Simulation summary

- RbBaI₃ [#62]: r2SCAN enthalpy of formation -1.95 eV atom⁻¹
- magnesium hexafluorotitanate [#148]: r2SCAN crystal density 2.92 g/cm3, cohesive energy (E_coh) 5.22 eV atom⁻¹
- Sn₂(BO₃)Cl [#150]: PBE magnetic moment per atom 0.00 μB/atom
- RbKLuTaO₅ [#129]: r2SCAN mean atomic volume 16.0 Å3/atom
- ZrCoBi [F-43m]: r2SCAN+rVV10 crystal density 10.20 g/cm3, decomposition energy (negative if stable) -93 meV per atom, cohesive energy (E_coh) 4.94 eV atom⁻¹
- Li2PuO3 [Cmmm]: r2SCAN crystal density 6.84 g/cm3, decomposition energy (negative if stable) 35 meV per atom, cohesive energy (E_coh) 5.23 eV atom⁻¹
- HfCo₂B₂ [#70]: r2SCAN magnetic moment per atom 0.00 μB/atom
- MgCoCl₄ [#10], double counting: following, kelvin: 600: PBEsol+DMFT at 600 K, paramagnetic largest dynamically screened local magnetic moment along a single axis in the paramagnetic phase (DMFT) 2.9 μB, largest equal-time local moment ⟨m_z²⟩^(1/2) from dynamical mean-field theory (DMFT) 2.91 μB
- LaRhSn [#189]: PBE magnetic moment per atom 0.00 μB/atom
- (H3O)2Sr(SO4)2 [P-3]: r2SCAN+rVV10 crystal density 2.81 g/cm3, decomposition energy (negative if stable) 6 meV per atom, cohesive energy (E_coh) 4.25 eV atom⁻¹
- Te₃O₈ [#5]: HSE06 calculated band-gap energy 3.17 eV
- Mn₂RhPt [#123]: PBE mean atomic volume 14.0 Å3/atom
- IrI₂Cl [#12]: r2SCAN+rVV10 enthalpy of formation -0.37 eV atom⁻¹
- FePdPt2O6 [Cmmm]: r2SCAN+U magnetic moment per atom 0.00 μB/atom
- zinc aluminum telluride [#121]: HSE06 calculated direct band gap 1.84 eV
- half-Heusler VRuSb: HSE06 calculated band-gap energy 1.17 eV
- Ca₂NiGe₂ [#12]: r2SCAN enthalpy of formation -0.64 eV atom⁻¹
- InAl₃P₄ [#215]: HSEsol enthalpy of formation -0.60 eV atom⁻¹
- Cs₂NaCeF₆ [#225]: a learned potential, Reuss's bound at 300 K, on a structure that the potential relaxed and DFT didn't KR (300 K, MLIP) 31.6 GPa
- RbLu₂F₇ [#12]: HSE06 calculated direct band gap 9.03 eV
- CeNi2Al5 [Immm]: PBE bulk elastic modulus 97 GPa
- bismuth selenochloride [#62]: HSE06 calculated direct band gap 2.42 eV
- Li₂Y₂CdTe₅ [#160]: HSE06 calculated band-gap energy 1.14 eV
- MnOF [#33]: r2SCAN+U largest atomic magnetic moment 3.42 μB, Js 1.47 T, spin polarization ratio at the Fermi energy (absolute value) 100 %, FM stabilisation energy against the most favourable competing order 14 meV per magnetic atom
- Hf₃N₃SeCl [#160]: r2SCAN+rVV10 magnetic moment per atom 0.00 μB/atom
- LaCoSi [#129], double counting: fixed, kelvin: 600: PBEsol+DMFT at 600 K with a fixed double counting spectral weight on magnetic ions normalised to the total at the poorer edge of the DMFT energy gap, assigned 0 if there is no gap or a broad band sets it 0.0 %
- W₂IrB₂ [#65]: r2SCAN crystal density 17.09 g/cm3, decomposition energy (negative if stable) 119 meV per atom, cohesive energy (E_coh) 7.35 eV atom⁻¹, DOS at the Fermi level 0.47 per eV per atom
- Ti₃Ni₃BeSi₂ [#189]: r2SCAN shear modulus μ 78 GPa, elastic modulus 203 GPa
- CrRuO₄ [#11]: r2SCAN+U largest atomic magnetic moment 2.11 μB, Js 0.00 T, spin polarization ratio at the Fermi energy (absolute value) 0.0 %
- SrSnF₄ [#129]: HSE06 calculated band-gap energy 4.29 eV
- SiS2 [Pa-3]: HSE06 calculated band-gap energy 0.00 eV
- LiCoAlF₆ [#102]: r2SCAN+U crystal density 3.71 g/cm3, decomposition energy (negative if stable) -2 meV per atom